Computed values

monoclinic CoNi6Zn3 (P2_1/m, #11); r²SCAN; E_form -0.10 eV/atom
tetragonal Pt8Ga2As (P4/mmm, #123); r²SCAN; E_form -0.41 eV/atom
orthorhombic LaMg5Sn2 (Immm, #71); r²SCAN; E_form -0.30 eV/atom
ZrCr3Ge2 (P63/mmc); r²SCAN; E_form -0.23 eV/atom
LaPd5 (Cmmm); r²SCAN; E_form -0.53 eV/atom
PtAg6Au5 (Immm); r²SCAN; E_form -0.07 eV/atom
tetragonal Pd2AgZn (P4/mmm, #123); r²SCAN; E_form -0.38 eV/atom
tetragonal Y2FeZnC (P4/mmm, #123); r²SCAN; E_form -0.35 eV/atom
cubic LaYGaAl (F-43m, #216); r²SCAN; E_form -0.51 eV/atom
orthorhombic Mg3Zn3Al8 (Immm, #71); r²SCAN; E_form 0.04 eV/atom
MgTi2C (P63/mmc); r²SCAN; E_form -0.54 eV/atom
trigonal YZn2P2 (P-3m1, #164); r²SCAN; E_form -0.79 eV/atom
orthorhombic CuZn2Al (Pmmn, #59); r²SCAN; E_form -0.07 eV/atom
cubic BaSrMgAl (F-43m, #216); r²SCAN; E_form -0.07 eV/atom
rhombohedral MgZnIn2 (R3m, #160); r²SCAN; E_form 0.02 eV/atom
PdPaBr6 (C2/m); r2SCAN+rVV10; E_form -1.22 eV/atom
tetragonal Y3UN4 (I4/mmm, #139); r²SCAN; E_form -1.85 eV/atom
monoclinic CsFe2Cl8 (C2/m, #12); r2SCAN+U+rVV10; E_form -1.13 eV/atom
tetragonal LaAu2GaAl (P4/nmm, #129); r²SCAN; E_form -0.80 eV/atom
orthorhombic Nb6RhPt5 (Immm, #71); r²SCAN; E_form -0.68 eV/atom
rhombohedral Ge2TeI2 (R-3m, #166); r2SCAN+rVV10; E_form -0.18 eV/atom
BaIn2F8 (C2/m); r²SCAN; E_form -3.22 eV/atom
triclinic C22H10Cl6 (P-1, #2); r2SCAN+rVV10; E_form -0.04 eV/atom
ZnICl (Cmmm); r2SCAN+rVV10; E_form -1.03 eV/atom